Calculated properties

1. Tl<sub>4</sub>InI<sub>5</sub> (Immm, no. 71): DFT (r2SCAN) (remark: doubtful) electron effective mass 0.31 electron masses
2. In4Ga2Te3Se3 (P3m1), neutral Ga-on-Se antisite (site 2 of 3), 36-atom cell, from the pure elements: DFT (LDA) (remark: doubtful: it includes the strain energy of another functional's geometry) formation energy 2.8 eV
3. ordered Sr<sub>0.5</sub>Ca<sub>0.5</sub>Mg<sub>3</sub> (P4/mmm, no. 123): DFT (r2SCAN) formation energy 0.0 eV per atom
4. Sc<sub>3</sub>BiS<sub>6</sub> (P2<sub>1</sub>/m, no. 11): PET-OMat-S (machine-learned potential) bulk modulus 69 GPa
5. MnAuO<sub>3</sub> (P2<sub>1</sub>/m, no. 11), (100) surface plane, 17.8 Å film: hybrid DFT (HSE06) (remark: not the ground state) electron affinity 5.7 eV
6. WMo, (111) film, about 7 Å thick, with Ta for the outermost W: optB86b-vdW calculated band gap 0.0 eV
7. Mg<sub>3</sub>La<sub>3</sub>Pd<sub>2</sub>In (P-62m, no. 189): DFT (PBEsol) calculated band gap 0.0 eV
8. SnSeTe (C2/m, no. 12): DFT (PBEsol) volume 27 Å³ per atom
9. SnI<sub>2</sub> (tin(II) iodide) (C2/m, no. 12), freestanding sheet, 1 layer: hybrid DFT (HSE06) calculated band gap 2.7 eV; vs experiment: bulk SnI2 (C2/m): band gap 2.4 eV
10. ordered Sc<sub>0.5</sub>Al<sub>0.5</sub>N (P4mm, no. 99), Ti<sub>Sc</sub> center (site 1 of 3), 1 in 12: PET-MAD-S 1.6+D3(BJ) (machine-learned potential) substitution energy 0.1 eV
11. Ti4NiCu (P4/mmm), Zn substituting for Ni, 1 in 4: MS-PBEl density of states within about 0.4 eV of the Fermi level 0.750 states/eV per atom
12. La<sub>3</sub>BiO (R-3m, no. 166), W<sub>Bi</sub> center, 1 in 7: DFT (PBEsol) density of states within about 0.4 eV of the Fermi level 0.918 states/eV per atom